Computed values

A surface Hf atom (bonded to 6 O, and to O of the adsorbate; 1.6 Å below the adsorbate-free surface's top heavy atom) beside the adsorbed product of the step O-GaEt2* + H2O → O-GaEt(OH)* + C2H6 (earlier: GaEt3 binds at O-H and loses Et as C2H6) on hydroxyl-covered monoclinic HfO2(-111) with OH densities of 2.3 nm⁻² (terminal) and 2.3 nm⁻² (bridging) (areal coverage of 0.76 per square nanometer) was studied in PBEsol ΔSCF on r²SCAN+rVV10 geometries (remark: its lab check passed, but had no case like this; its calibration, in a metal, may not carry over; the product may have lower forms; less sure for a transition metal in a compound), where its core-level Hf 4f7/2 binding energy (from the vacuum level of the adsorbate-free surface, calibrated to one measured line) equals 21.11 eV.